Calculated properties

Formula; Functional; Shortest Al-Si bond length (center to ligand) [Å]; Longest Al–Si distance from central atom to ligand [Å]; Intrinsic atomic orbital charge on the central Al [e]; net atomic charge of the central aluminum atom by Bader partitioning [e]; Distance between the two central atoms [Å]
gaseous [Al(SiMe3)3]2; PBE0-D3(BJ); 2.490; 2.669; 0.01; 1.82; 2.608